formula	case	method	minimum Co-Si distance [Å]	minimum Co–Co separation [Å]	grain boundary expansion relative to the clean boundary, measured along the boundary normal [Å]
Co on the Si site at the Σ11 (113)[1-10] symmetric tilt grain boundary of fluorite-structured CoSi2	2.13 solute atoms/nm²	r²SCAN	2.13	2.32	-0.03